an unsupported 5-cation-layer (010) slab cleaved from ferroelectric o-ZrO2 (Pca21) (bulk P ∥ c, clean slab) was studied in r2SCAN+rVV10 (remark: this method missed its lab check; it may have no barrier to the lower form; only metastable), where its change from the bulk in the spacing between cation layers 1 and 2 (counted from the face with the higher vacuum level) equals -1.4 %, its change from the bulk in the spacing between cation layers 2 and 3 (counted from the face with the higher vacuum level) equals 8.0 %, its change from the bulk in the spacing between cation layers 3 and 4 (counted from the face with the higher vacuum level) equals 0.1 % and its change from the bulk in the spacing between cation layers 4 and 5 (counted from the face with the higher vacuum level) equals -3.2 %.